We ran r2SCAN on ordered Hg0.25Zn0.75O (space group Pm, No. 6) and found that its formation energy is -1.25 eV/atom. We ran r2SCAN on MgCu2Ga3 (space group P4mm, No. 99) and found that its volume is 15.9 Å³/atom.